First-principles data

orthorhombic B2PN [Amm2, #38] was studied in r²SCAN+rVV10, where its a-axis lattice constant equals 2.828 Å, its b equals 6.963 Å, its lattice parameter c equals 5.029 Å, its density equals 2.234 g/cc and its ⟨d_NN⟩ equals 1.556 Å.
trigonal Mo2TiS6 [P-31m, #162] was studied in r²SCAN+rVV10, where its formation energy per atom equals -1.02 eV per atom.
tetragonal Co2CuAl [P4/mmm, #123] was studied in HSE (remark: doubtful: it relaxed to a cell whose proportions differ from the given one's by over 8%), where its density of states within about 0.2 eV of the Fermi energy equals 0.245 states/eV per atom, its spin polarization near the Fermi level equals -0.48 % and its largest local spin magnetic moment μ_spin equals 1.870 μB.
Within PET-OMat-S (machine-learned potential), TiRh6Al5 [Cmmm] (remark: without LO-TO splitting) is found to have a highest-frequency Γ mode without LO–TO splitting of 362 1/cm.
rhombohedral InAl6P7 [R3m, #160] (uniaxial strain ∥ [11-20]: +2%) was studied in TASK, where its electron band mass equals 0.35 m_0.
Within r²SCAN, cubic MnCoZn6 [Fm-3m, #225] (remark: doubtful) is found to have a density of 7.915 g/cc.
Within GGA-PBEsol, Pt7NiGe4 [C2/m] (on the lattice of Co7NiGe4) is found to have a density of states within about 0.4 eV of the Fermi energy of 0.450 states/eV per atom.
orthorhombic Ag2HgSiSe2Te2 [Fmm2, #42] was studied in HSE, where its calculated E_g equals 0.66 eV.
Within r²SCAN, Ca2MnZnO2SeS [P3m1] is found to have an average volume per atom of 18.5 Å^3/atom.
Within GGA-PBEsol, tetragonal Ag8Al [I4/mmm, #139] is found to have a formation energy per atom of -0.04 eV per atom.
Within GGA-PBEsol, tetragonal Li2CdSiTe4 [I-42m, #121] is found to have a lowest zone-center optical phonon frequency (negative if imaginary) of 37.63 1/cm.
Within r²SCAN, trigonal MgRhF6 [P3, #143] is found to have a density of states within about 0.4 eV of the Fermi energy of 0.524 states/eV per atom, a spin polarization near the Fermi level of -60.81 %, a largest local spin magnetic moment μ_spin of 0.917 μB and a ΔE relative to the R-3 configuration of 70.41 meV atom⁻¹.
rock-salt InN (under an applied pressure of 1 GPa) was studied in r²SCAN, where its compression modulus equals 191 GPa. In the lab, InN (rock-salt, Fm-3m) shows a bulk modulus of 163 GPa (high-pressure phase, zero-pressure value, energy-dispersive XRD).
Within HSE, orthorhombic MgRuIn [Amm2, #38] (under biaxial strain of -1.2% in the (001) plane) (remark: doubtful: the average over energy may be far from the value at the Fermi level itself, and can even change the other way) is found to have a density of states within about 0.2 eV of the Fermi energy of 0.286 states/eV per atom.
Within SOGGA, tetragonal PbCdSe2 [I-42d, #122] (remark: without LO-TO splitting) is found to have a highest-frequency Γ mode without LO–TO splitting of 175 1/cm.
Within HSE, tetragonal Cs2PbF2I4 [I4/mmm, #139] (remark: doubtful) is found to have a reciprocal of the direction-averaged inverse hole effective mass of 0.846 m_0.
LiSr2CuO4 [P4/mmm] was studied in PBEsol+DMFT, where its largest screened d-shell local moment in the paramagnetic phase equals 0.014 μB and its maximum equal-time d-shell moment equals 0.804 μB.
tetragonal Co2NiSn [P4/mmm, #123] was studied in optB86b-vdW, where its lowest zone-center optical phonon frequency (negative if imaginary) equals 105.9 1/cm.
tetragonal Ba2BiVN4 [P4mm, #99] was studied in r²SCAN (remark: doubtful), where its formation energy per atom equals -0.56 eV per atom.
Within GGA-PBEsol, cubic In2Si [Fm-3m, #225] is found to have a formation energy per atom of 0.22 eV per atom.
orthorhombic Ag3Pd3InSb [Imm2, #44] (under biaxial strain of +1.2% in the (010) plane) was studied in PET-OMat-S (machine-learned potential), where its elastic strain energy equals 2.287 meV atom⁻¹ and its average of the two in-plane principal stresses (tension taken as positive) equals 1.661 GPa.
Within PET-MAD-S 1.6 (machine-learned potential), tetragonal YZrGe [I4/mmm, #139] is found to have a compression modulus of 76 GPa.
Within LDA, monoclinic MgGa2Se2S2 [C2, #5] (remark: doubtful) is found to have a reciprocal of the direction-averaged inverse hole effective mass of 0.424 m_0.
MnI2 [C2/m] was studied in HSE06+D3(BJ), where its net spin moment equals 0.00 μB/atom.